With DFT-PBEsol, we obtain for Pb4Se2STe in Cmmm a volume of 28.9 Å³ per atom.